DD-PBE0 on HSE06 geometries gives In_Si-In_Si in diamond cubic elemental silicon (charge -1, spin 1/2, about D3d symmetry, nucleus: Si with 4 Si at 2.34 to 2.36 Å, 5.83 Å from the atom with the most spin, mean of 6 alike) a ∫(ρ↑ − ρ↓) dV over the atom's Voronoi cell of 0.015 electrons.
r²SCAN on HSE06 geometries predicts that F_i-O_C in 4H-carborundum (4H polytype, charge 0, spin 1/2, on the quasi-cubic site of C, about Cs symmetry, nucleus: Si with 4 C at 1.87 to 1.89 Å, 2.73 Å from the atom with the most spin, mean of 2 alike) has a ∫(ρ↑ − ρ↓) dV over the atom's Voronoi cell of 0.057 electrons.